First-principles data

amorphous Al2O3 with 7.2 OH per nm², reaction [C3H4F3S]* + MoCl5 → Cl* + [C3H4F3S]MoCl4 at a full inhibitor layer of CF3C2H4SH (bound by CF3C2H4SH + OH* → C3H4SF3* + H2O; 2.7 per nm²), 1.11 nm² cell / rev-vdW-DF2//r2SCAN+rVV10 (remark: not checked against measurements; one patch of a glass that a learned potential made; the slab has a lower form) / E(separated products) − E(separated reactants): -0.60 eV
the reaction cyclo[C(CH2CH3)(SiI3)CHCHCHCH]* → (EtCp)* + SiI3* on Ni/Si-terminated NiSi(111) / rev-vdW-DF2 (remark: not checked against measurements) / reaction energy with each species adsorbed separately: -1.69 eV